First-principles data

Al2Si5C5N2 in R3m, rhombohedral; HSE; computed energy gap 1.52 eV
CaAlGeCl7 in P3, trigonal; r²SCAN+rVV10; ΔHf -1.83 eV atom⁻¹
ordered Hg0.5Cd0.5Te in P213, cubic; HSE (remark: without spin-orbit coupling); computed energy gap 0.19 eV
ZrNb3O in P4/nmm, tetragonal; r²SCAN; net magnetization 0.00 Bohr magnetons per atom
LiCu2TaS4 in P-42m; r²SCAN; ΔHf -0.93 eV atom⁻¹
K6NaGeVO8 in P-1, triclinic; HSE; computed minimum direct energy gap 4.69 eV; calculated density 2.76 g/cm³; energy relative to competing phases 25 meV per atom
Ag2ZnTiSe4 in I-42m, temperature: 600, bands: hse06, carriers: holes, doping: 19; r²SCAN's bands fitted to HSE06's (with spin-orbit coupling); Eg of the adopted band structure in HSE06 with spin-orbit interaction 1.37 eV
Ni2ZnAl in Fm-3m, cubic; Meep, on r²SCAN; wire grid polarizer contrast ratio at 365 nm 17.8 dB; WGP transmission T (λ = 365 nm) 69 %